[HSE06+D3] Bi2S3 (Pnma): net magnetic moment = 0.00 μB per atom
[Meep, on r2SCAN with the gap of HSE06] trigonal Zn2Gd5As3O5 (P3m1, #156), gap: HSE06, wavelength: 248, period: 100, width: 30, height: 150: wire-grid extinction ratio at 248 nm = 46.5 dB, wire-grid transmittance at 248 nm = 42 %
[r2SCAN+U] monoclinic Cr3Fe2O12 (P21/c, #14): bulk modulus = 27 GPa
[r²SCAN] rhombohedral AlGa2Ni4Mn(0001) surface (R-3m, #166): surface energy = 1.83 J/m²
[r2SCAN+rVV10] cubic Sn19Cu4Ba4 (I-43m, #217): net magnetic moment = 0.00 μB per atom
[Boltzmann equation in r2SCAN+U] orthorhombic Fe2GeO5 (Imm2, #44), temperature: 300: mean width of the phonons, as a share of their frequency, in r2SCAN+U at 300 K = 1.4 %, share of the lattice thermal conductivity that is tunnelling between modes at 300 K by the Boltzmann equation in r2SCAN+U = 1.62 %
[Boltzmann equation in the hybrid HSE06] orthorhombic Pt2FeSbO8 (Imm2, #44): share of the lattice thermal conductivity that is tunnelling between modes at 300 K by the Boltzmann equation in HSE06 = 0.74 %, mean width of the phonons, as a share of their frequency, at 300 K by the Boltzmann equation in HSE06 = 0.60 %
[r²SCAN] orthorhombic CoFeB2 (Pmn21, #31): largest atomic moment = 1.86 μB, magnetisation = 0.49 T, size of the spin polarisation at Fermi level = 58 %, lead of parallel spins over the best other order = 8 meV per magnetic atom
[Boltzmann equation in PET-MAD, on a structure that the potential relaxed and DFT didn't] cubic CaLiN (P213, #198), temperature: 300: mean lattice thermal conductivity at 300 K by the Boltzmann equation in a learned potential = 6.13 W/(m K), lattice thermal conductivity in its best direction at 300 K by the Boltzmann equation in a learned potential = 6.13 W/(m K), lattice thermal conductivity in its worst direction at 300 K by the Boltzmann equation in a learned potential = 6.13 W/(m K), ratio of the best direction's lattice thermal conductivity to the worst's at 300 K by the Boltzmann equation in a learned potential = 1.00, mean lattice thermal conductivity with one isotope of each element at 300 K by the Boltzmann equation in a learned potential = 6.20 W/(m K), mean width of the phonons, as a share of their frequency, at 300 K by the Boltzmann equation in a learned potential = 2.17 %
[r2SCAN+rVV10] trigonal AlNi2Ge2 (P3m1, #156): net magnetic moment = 0.00 μB per atom
[the bands' velocities (r2SCAN, with PBEsol's spin-orbit correction)] hexagonal GaInAc (P63mc, #186), spin-orbit: if heavy: plasma energy in r2SCAN = 3.19 eV
[HSE06+D3] Ga5As5H5I2BrCl2 (Pmn21): net magnetic moment = 0.00 μB per atom
[r²SCAN] orthorhombic Zr3S4 (Cmmm, #65): bulk modulus = 103 GPa
[r²SCAN] monoclinic MoPb3O6(011) surface (P21/m, #11): surface energy = 0.32 J/m²
[r2SCAN+U] tetragonal CuK3O2 (P41212, #92): density = 2.90 g/cm³, energy above competing phases = 8 meV/atom
[Boltzmann equation in r2SCAN+rVV10] ZnInGaSnP4 (I-4), temperature: 300: mean lattice thermal conductivity in r2SCAN with dispersion forces at 300 K = 39.6 W/(m K), lattice thermal conductivity in its worst direction at 300 K by the Boltzmann equation in r2SCAN = 37.48 W/(m K), ratio of the best direction's lattice thermal conductivity to the worst's at 300 K by the Boltzmann equation in r2SCAN = 1.08, mean width of the phonons, as a share of their frequency, at 300 K by the Boltzmann equation in r2SCAN = 0.34 %, share of the lattice thermal conductivity that is tunnelling between modes at 300 K by the Boltzmann equation in r2SCAN = 0.16 %